Calculated properties

formula  symmetry  case  theory  net spin moment of the cell [μB]  largest spin moment on one atom [μB]
KPF₆  R-3, rhombohedral  O substitutional on F, 4.17% O doping  DFT-PBEsol  1  0.694